Computed values

crystal & space group & system & method & result \\
\hline
NbSiC2 & R3m & - & DFT (LDA) & theoretical band gap 0.00 eV \\
AuPS2 & Cm & - & HSE06+D3(BJ) & theoretical band gap 1.02 eV \\
ordered In0.25Al0.75P & Amm2 & at 3 gigapascals & PET-MAD-S 1.6+D3(BJ) (machine-learned potential) & volume per atom 20.7 Å³ per atom \\
Nb4Pd & C2/m & - & mBEEF & DOS within ~0.2 eV of E_F 0.834 states/eV per atom \\